r2SCAN meta-GGA run on amorphous In-Zn-O with In:Zn = 5:1, O atom (bonded to 3 In and 1 Zn; 2.88 Å from the defect) at an O vacancy (charge 0; the missing O was bonded to 4 In; nearest metals In at 1.8 Å, In at 2.0 Å, In at 2.8 Å, In at 2.8 Å and In at 3.7 Å) (remark: such values missed their lab check; a learned potential made the glass; the structure isn't a minimum in HSE06; it may ionize in a larger cell; includes a lasting rearrangement of the glass) finished: ¹⁷O NMR quadrupolar coupling parameter C_Q = 5.18 MHz, electric field gradient asymmetry parameter = 0.54